Compound, Symmetry, Functional, Magnetic moment per atom [Bohr magnetons per atom]
MnFePtNi5, Amm2, r²SCAN, 1.34
Fe2NiAlC, P4/mmm, PBEsol+SOC, 0.38